Calculated properties

- magnesium-doped tetragonal ZrO2 (space group P42/nmc) with Mg on 3.12% of its cation sites and compensating vacancies on 1.56% of its O sites, 0% biaxial strain relative to the polar phase's (111) plane, lowest-energy orientation for this phase, one Zr31MgO63 SQS cell: r²SCAN+rVV10 (remark: this method missed its lab check) energy relative to the polar orthorhombic Pca2_1 film 16.3 meV per formula unit
- polar orthorhombic (Pca21) HfO2 with Ca on 3.12% of the cation sites and compensating vacancies on 1.56% of the O sites, +1% biaxial strain relative to the polar phase's (001) plane, lowest-energy orientation for this phase, one Hf31CaO63 SQS cell: r2SCAN (remark: not checked against measurements) energy relative to the polar orthorhombic Pca2_1 film -5.8 meV per formula unit
- HfO2 in the antipolar Pbca structure with a cation-site Ti doping level of 6.25%, -2% biaxial strain relative to the polar phase's (001) plane, lowest-energy orientation for this phase, one Hf30Ti2O64 SQS cell: HSE06 on r²SCAN+rVV10 geometries (remark: not checked against measurements) energy relative to the polar orthorhombic Pca2_1 film -49.1 meV per formula unit
- barium-doped tetragonal HfO2 (space group P42/nmc) with Ba on 3.12% of its cation sites and compensating vacancies on 1.56% of its O sites, +1% biaxial strain relative to the polar phase's (001) plane, lowest-energy orientation for this phase, one Hf31BaO63 SQS cell: HSE06 on r²SCAN+rVV10 geometries (remark: the same calculation in r2SCAN+rVV10 missed its lab check; the tetragonal cell is distorted, and is tetragonal only on average) energy relative to the polar orthorhombic Pca2_1 film 72.4 meV per formula unit
- antipolar orthorhombic (Pbca) ZrO2 with Ti on 6.25% of the cation sites, clamped to the polar phase's (111) plane at 0% biaxial strain, in its own lowest orientation, one quasi-random Zr30Ti2O64 cell: r²SCAN+rVV10 (remark: not checked against measurements) energy relative to the polar orthorhombic Pca2_1 film -9.0 meV per formula unit
- polar orthorhombic (Pca21) ZrO2 with Ce on 6.25% of the cation sites, +2% biaxial strain relative to the polar phase's (111) plane, lowest-energy orientation for this phase, one Zr30Ce2O64 SQS cell: PBEsol (remark: not checked against measurements) energy relative to the polar orthorhombic Pca2_1 film 0.0 meV per formula unit
- polar orthorhombic (Pca21) Hf0.5Zr0.5O2, clamped to the polar phase's (111) plane at -3% biaxial strain, in its own lowest orientation, one quasi-random Hf16Zr16O64 cell: r2SCAN (remark: not checked against measurements) energy relative to the polar orthorhombic Pca2_1 film -0.8 meV per formula unit
- tetragonal (P42/nmc) ZrO2 with Gd on 6.25% of the cation sites and compensating vacancies on 1.56% of the O sites, clamped to the polar phase's (001) plane at -1% biaxial strain, in its own lowest orientation, one quasi-random Zr30Gd2O63 cell: r2SCAN (remark: the same calculation in r2SCAN+rVV10 missed its lab check) energy relative to the polar orthorhombic Pca2_1 film 3.3 meV per formula unit